Computed values

Crystal & Symmetry & Case & Theory & Remark & Formation energy [eV per atom] \\
\hline
monoclinic Al$_{2}$Ni$_{5}$Pd$_{6}$Pt$_{3}$ & C2 & - & GAM & doubtful: it includes the strain energy of another functional's geometry & -0.21 \\
V3Co7 & C2/m & - & r2SCAN+rVV10 & - & -0.01 \\
monoclinic Mo$_{3}$NbS$_{8}$ & Cm & nanosheet, 1 layer & rVV10 & - & -0.92 \\
orthorhombic PdSbZr & Pnma & - & r2SCAN & - & -0.81 \\
orthorhombic CuGe$_{4}$Zr$_{2}$ & Cmcm & - & PBEsol & - & -0.63 \\
Ti6C3N2 & C2/m & - & r2SCAN & - & -1.42 \\
monoclinic BaO$_{3}$Pd & C2/m & - & r2SCAN & - & -1.70 \\
cubic IrMgRuTa & F$\bar{4}$3m & - & PBEsol & - & -0.51 \\
monoclinic Cd$_{2}$Fe$_{7}$MnTa$_{2}$ & Pm & - & MACE-MPA-0 (machine-learned potential) & - & 0.01 \\
monoclinic Ca$_{2}$N$_{5}$W$_{2}$ & C2/m & - & PET-MAD-S 1.6 (machine-learned potential) & - & -0.98 \\
triclinic ReSeTe & P$\bar{1}$ & nanosheet, 1 layer & rVV10 & - & -0.06 \\
orthorhombic MoNb$_{2}$Se$_{8}$W & Pmm2 & - & PET-OMat-S (machine-learned potential) & doubtful: it includes the strain energy of another functional's geometry & -0.72 \\
rhombohedral AuMg$_{3}$Zn$_{8}$ & R3m & - & PBEsol & - & -0.14 \\
Hf2Zr2S5O & Cm & - & MACE-MPA-0 (machine-learned potential) & - & -1.79 \\
orthorhombic Al$_{2}$BaMg$_{5}$ & Immm & - & PBEsol & - & -0.09 \\
TaPd2Au6 & C2/m & - & PBEsol & - & -0.15 \\